| crystal | case | method | remark | C_Q (e²qQ/h) of ¹¹⁵In [MHz] | EFG asymmetry parameter η |
|---|---|---|---|---|---|
| amorphous InGaZnO4 of low density (4.75 g/cm³) | In atom (neighbours O at 2.05, 2.12, 2.14 and 2.26 Å; H at 1.85 Å; nearest metal Zn at 3.09 Å; 1.85 Å from the defect) at an O vacancy holding one H (charge -1; as H on metal; the missing O was bonded to 2 In and 1 Ga; nearest metals Ga at 1.9 Å, In at 2.0 Å, In at 2.2 Å, Zn at 3.3 Å and Zn at 3.4 Å) | LAK on r2SCAN geometries | such values missed their lab check, which had only other elements; a learned potential made the glass; the structure isn't a minimum in HSE06; metals trap two of the electrons, and in HSE06 such forms are almost never as stable as charge +1 | 135 | 0.39 |